Calculated properties

clean Pt(111) surface, surface Pt atom (bonded to H and 9 Pt; 0.2 Å above the adsorbate-free surface's top heavy atom) beside reacted HBr (split into Br (on Pt) and H (on Pt)), coverage 0.94 per nm² | PBEsol ΔSCF on r²SCAN+rVV10 geometries (remark: other products may be lower) | Pt 4f7/2 core-level binding energy (CLBE, Fermi-level reference, aligned to one measured peak): 71.52 eV | binding energy offset of the platinum 4f7/2 photoemission peak from the substrate's own peak: 0.46 eV